DFT results

tetragonal N3YZr2 (space group I4/mmm, no. 139) / DFT (PBEsol) / DOS near EF (about ±0.2 eV) 0.266 states/eV per atom / isotropically averaged Drude plasma energy 6.414 eV / in-plane Drude plasma frequency 6.723 eV / Drude plasma energy ħω_p along the c axis 5.746 eV / direction-averaged ρλ 10.89 10⁻¹⁶ Ω m² / bulk resistivity × MFP, basal plane 10.14 10⁻¹⁶ Ω m²
tetragonal InMg5Pd (space group P4/mmm, no. 123) / hybrid DFT (HSE06) / DOS near EF (about ±0.2 eV) 0.281 states/eV per atom
trigonal S2Se4Ti3 (space group P3m1, no. 156), (0001) plane strained biaxially by -1% / r²SCAN+D3(BJ) / DOS near EF (about ±0.2 eV) 0.218 states/eV per atom / energy difference ΔE with respect to the unstrained lattice 2.002 meV per atom / mean biaxial stress (tension positive) -1.488 GPa
tetragonal GeNi2Pd (space group P4/mmm, no. 123) / DFT (r2SCAN) / DOS near EF (about ±0.2 eV) 0.519 states/eV per atom / avg. Fermi velocity vF 1.717 10⁵ m/s
cubic AlCo2Cr (space group Fm-3m, no. 225), (001) plane strained biaxially by +2% / DFT (r2SCAN) / DOS near EF (about ±0.2 eV) 0.657 states/eV per atom / avg. Fermi velocity vF 1.963 10⁵ m/s / spin polarization near the Fermi level 87.55 % / maximum local spin moment 1.613 μ_B / energy difference ΔE with respect to the unstrained lattice 7.949 meV per atom / mean biaxial stress (tension positive) 5.404 GPa
tetragonal AlHfSe (space group P4/nmm, no. 129) / hybrid DFT (HSE06) / DOS near EF (about ±0.2 eV) 0.252 states/eV per atom
trigonal As3GaIn3N (space group P3m1, no. 156) / optB88-vdW / DOS near EF (about ±0.2 eV) 0.119 states/eV per atom
tetragonal AsCu4 (space group I4/m, no. 87) / hybrid DFT (HSE06) / DOS near EF (about ±0.2 eV) 0.244 states/eV per atom
monoclinic Pd3Ti2 (space group C2/m, no. 12) / r²SCAN+D3(BJ) / DOS near EF (about ±0.2 eV) 0.957 states/eV per atom / isotropically averaged Drude plasma energy 3.320 eV / direction-averaged ρλ 12.79 10⁻¹⁶ Ω m²
tetragonal CaGeNiSi2 (space group I4mm, no. 107) / AM05 / DOS near EF (about ±0.2 eV) 0.284 states/eV per atom
tetragonal Ga2GeIn (space group P4/mmm, no. 123) / DFT (PBEsol) (remark: doubtful) / DOS near EF (about ±0.2 eV) 0.373 states/eV per atom / avg. Fermi velocity vF 11.93 10⁵ m/s
tetragonal NbO4Sr2 (space group I4/mmm, no. 139) / DFT (PBEsol) / DOS near EF (about ±0.2 eV) 0.399 states/eV per atom / shear modulus (VRH average) 66.79 GPa / polycrystalline Young's modulus (Hill) 173.1 GPa / c11 287.6 GPa / c12 54.46 GPa / c13 85.39 GPa
tetragonal IrTiV2 (space group P42/mmc, no. 131) / TASK / DOS near EF (about ±0.2 eV) 0.748 states/eV per atom
tetragonal Re3Si4 (space group I4/mmm, no. 139), at 8 GPa / SG4 / DOS near EF (about ±0.2 eV) 0.376 states/eV per atom
tetragonal AgSi3Sr (space group I4mm, no. 107), at the lattice parameters of SrAgGe3 / DFT (r2SCAN) / DOS near EF (about ±0.2 eV) 0.250 states/eV per atom / isotropically averaged Drude plasma energy 5.082 eV / in-plane Drude plasma frequency 6.022 eV / Drude plasma energy ħω_p along the c axis 2.222 eV / direction-averaged ρλ 18.85 10⁻¹⁶ Ω m² / bulk resistivity × MFP, basal plane 13.82 10⁻¹⁶ Ω m²
TaPdSi (space group P-62m), on the lattice of ZrPdSi / DFT-LDA / DOS near EF (about ±0.2 eV) 0.854 states/eV per atom
Ba2CuO3 (space group Immm) / LDA+U / DOS near EF (about ±0.2 eV) 0.119 states/eV per atom
IrSb (space group P63/mmc), +1.2% uniaxial strain along [1-100] / hybrid DFT (HSE06) / DOS near EF (about ±0.2 eV) 0.352 states/eV per atom / avg. Fermi velocity vF 9.848 10⁵ m/s / energy difference ΔE with respect to the unstrained lattice 1.703 meV per atom / uniaxial stress (tension positive) 2.238 GPa
orthorhombic Pb2Zr (space group Cmcm, no. 63) / LDA (VWN) / DOS near EF (about ±0.2 eV) 0.393 states/eV per atom
A15 elemental iron, (001) plane strained biaxially by -1.2% / optB86b-vdW / DOS near EF (about ±0.2 eV) 1.233 states/eV per atom / spin polarization near the Fermi level 4.38 % / maximum local spin moment 2.252 μ_B; vs measured: unstrained Fe (γ, Fm-3m): ordered moment 0.7 μB (for Fe, neutron diffraction)
tetragonal AgSiZr2 (space group P4/mmm, no. 123) / HISS / DOS near EF (about ±0.2 eV) 0.606 states/eV per atom / avg. Fermi velocity vF 4.420 10⁵ m/s
tetragonal MoZr4 (space group I4/m, no. 87), at the lattice parameters of Ti4Mo / WC / DOS near EF (about ±0.2 eV) 1.075 states/eV per atom
monoclinic ordered Pt3Si0.5Ge1.5 (space group C2/m, no. 12), -0.8% [100] uniaxial strain / DFT (r2SCAN) / DOS near EF (about ±0.2 eV) 0.358 states/eV per atom / energy difference ΔE with respect to the unstrained lattice 0.419 meV per atom / uniaxial stress (tension positive) -1.137 GPa
trigonal AlGa2PSb2 (space group P3m1, no. 156), -1.5% [1-100] uniaxial strain / r²SCAN-L / DOS near EF (about ±0.2 eV) 0.032 states/eV per atom
cubic AlCoIrZr (space group F-43m, no. 216) / MN12-SX / DOS near EF (about ±0.2 eV) 0.193 states/eV per atom / spin polarization near the Fermi level 100 % / maximum local spin moment 1.629 μ_B
Ti5W4 (space group P-3m1), on the lattice of V5W4 / HISS / DOS near EF (about ±0.2 eV) 0.800 states/eV per atom
tetragonal Ni2Si2Ti (space group P4/mbm, no. 127), at the lattice parameters of MoNi2Si2 / DFT (PBEsol) / DOS near EF (about ±0.2 eV) 0.614 states/eV per atom / spin polarization near the Fermi level 0.58 %
tetragonal BaC2Fe2 (space group I4/mmm, no. 139), (001) plane strained biaxially by +1.5% / LDA (VWN) / DOS near EF (about ±0.2 eV) 0.575 states/eV per atom
monoclinic HfNbSi6Ta (space group P2, no. 3) / DFT (PBEsol) / DOS near EF (about ±0.2 eV) 0.222 states/eV per atom / shear modulus (VRH average) 139.3 GPa / polycrystalline Young's modulus (Hill) 331.0 GPa / VRH Poisson's ratio 0.188 / longitudinal sound velocity vl (polycrystalline) 6.836 km s⁻¹ / transverse elastic wave velocity in the polycrystal 4.236 km s⁻¹
trigonal BaIrO6Rh (space group P312, no. 149) / MN15-L / DOS near EF (about ±0.2 eV) 0.339 states/eV per atom
monoclinic ordered Hf0.5Ti0.5Te2 (space group P2/m, no. 10), at 4.5 GPa / HISS+SOC / DOS near EF (about ±0.2 eV) 0.187 states/eV per atom
cubic BCo3Zr (space group Pm-3m, no. 221), at the lattice parameters of ZrRh3B / DFT (r2SCAN) / DOS near EF (about ±0.2 eV) 0.371 states/eV per atom / spin polarization near the Fermi level 18.78 % / maximum local spin moment 1.594 μ_B